DFT results

CuAl2 [I4/mcm], free-standing 0.75 nm thick (101) film, 12 atomic layers, both faces Al-terminated and cut 0.34 Å above the next Cu layer, with 4.3 O atoms/nm² adsorbed in an ordered layer on the top face by r²SCAN → vertical distance of oxygen above the slab's uppermost atom -0.38 Å, d_min(O_ads–Al) 1.78 Å
TiSi2 [Fddd], free-standing 0.62 nm thick (010) film, with a the shortest axis and c the longest, 9 atomic layers, both faces Si-terminated and cut 0.72 Å above the next Ti layer, with 4.9 O atoms/nm² adsorbed in an ordered layer on the top face by r²SCAN → vertical distance of oxygen above the slab's uppermost atom 0.85 Å, d_min(O_ads–Si) 1.66 Å, d_min(O_ads–Ti) 1.87 Å